DFT results

compound	space group	theory	result
AgCuCrF6	C2/c	r²SCAN+U	elastic constant (C11) 92.7 GPa; elastic constant (C12) 56.5 GPa; elastic constant (C13) 35.7 GPa; elastic constant (C22) 109 GPa; elastic constant (C23) 40.6 GPa; elastic constant (C33) 46.2 GPa
kröhnkite-type Na₂Fe(SO₄)₂·2H₂O	-	r²SCAN+U	elastic constant (C44) 18.8 GPa; elastic constant (C55) 34.6 GPa; elastic constant (C66) 14.6 GPa; elastic constant (C15) -5.9 GPa; elastic constant (C25) 1.0 GPa; elastic constant (C35) -8.2 GPa